{"formula": "a-InGaZnO4 cooled at a rate of 270 × 10¹² K/s", "case": "O atom (neighbours Zn at 1.96 Å (which has 4 O), Zn at 1.98 Å (4 O), In at 2.05 Å (4 O); 2.93 Å from the defect) at an O vacancy (charge +2; the missing O was bonded to 1 In and 2 Zn; nearest metals Zn at 1.9 Å, Zn at 2.3 Å, In at 2.4 Å, Zn at 3.3 Å and In at 3.3 Å), 1 eV broadening, energy scale calibrated to ZnO's measured peak", "xc": "r²SCAN with half a core hole", "remark": "such values missed their lab check; a learned potential made the glass", "onset of the O K-edge absorption (where the cross-section reaches 0.25 Mb) [eV]": 530.31, "centroid of the O K-edge absorption (over 528 to 548 eV) [eV]": 538.64, "peak energy of the O K-edge absorption (1st of 4 peaks) [eV]": 533.6, "peak energy of the O K-edge absorption (2nd of 4 peaks) [eV]": 537.7, "peak energy of the O K-edge absorption (3rd of 4 peaks) [eV]": 542.2, "peak energy of the O K-edge absorption (4th of 4 peaks) [eV]": 546.3}